A neutral Al vacancy (VAl) (next to 4 Al, 2 Mo, 6 Ni and 2 Ti) in Al<sub>4</sub>Ni<sub>2</sub>MoTi in Pmm2 (32 atoms per supercell, pure elements as reference) was studied in DFT (PBEsol), where its formation energy equals 2.96 eV.

MgPb3SnS5 in R3m was studied in BLYP (remark: doubtful: it includes the strain energy of another functional's geometry), where its formation energy from the elements equals -0.71 eV atom⁻¹.

Within OFR2, a neutral H interstitial in InMnGaF6 in P312 (27-atom cell) is found to have a total magnetization of the cell of 14 μB and a largest local spin magnetic moment μ<sub>spin</sub> of 4.557 μB.

An atomically thin sheet of AuF<sub>2</sub> in Cmce (2-layer) was studied in DFT-LDA, where its workfunction equals 6.01 eV.